## MgSnSi$_2$O$_6$ [C2/c]
MS-B86bl results
theoretical lowest direct bandgap: 3.518 eV

## ordered MoS$_{0.5}$Se$_{1.5}$ [Pmc2$_1$], free-standing 2D crystal, 1 layer thick
HSE06+D3 results
theoretical lowest direct bandgap: 2.097 eV